Simulation summary

Crystal	Symmetry	Case	Method	Remark	Result
CuMgO2	I41/amd	300 K	r2SCAN	-	50% thermal conductivity accumulation frequency at 100 nm grain size 136 1/cm; 90% thermal conductivity accumulation frequency at 100 nm grain size 355 1/cm
Te2Se	R3m	-	r²SCAN + SOC	The undoped crystal's own electrons and holes change the coefficient by 10 μV/K or more up to 10¹⁹ per cm³ at 600 K and up to 10²⁰ at 900 K, and the second set's often at heavier doping and lower temperature too. Those values, of which some even have their sign reversed, hang on the gap, and on giving electrons and holes the same relaxation time. r2SCAN usually makes a gap too narrow. HSE06 gives these bands a gap of 0.41 eV	intrinsic Seebeck coefficient at 300 K with DOS scattering -521 μV K⁻¹; intrinsic Seebeck coefficient at 600 K with DOS scattering -255 μV K⁻¹; intrinsic Seebeck coefficient at 900 K with DOS scattering -170 μV K⁻¹